Compound & Method & Remark & Result \\
\hline
CaO2(001) [I4/mmm] on BaTiO3(100) [Amm2] & r²SCAN+rVV10 with HSE06 band edges & - & valence offset (film less substrate) 1.15 eV; conduction offset (film less substrate) 2.74 eV \\
MgGeP2(001) [I-42d] on CuBr(100) [F-43m] & r²SCAN+rVV10 with HSE06 band edges & not checked against measurements & valence offset (film less substrate) -0.53 eV; conduction offset (film less substrate) -0.63 eV \\
BeSiN2(120) [Pna2_1] on InS(010) [Pnnm] & r²SCAN+rVV10 with HSE06 band edges & - & valence offset (film less substrate) -1.77 eV; conduction offset (film less substrate) 2.85 eV \\
Nd2O2Se(0001) [P-3m1] on Bi2Te2Se(0001) [R-3m] & r²SCAN+rVV10 with HSE06 band edges & 4f levels left out & valence offset (film less substrate) 0.27 eV \\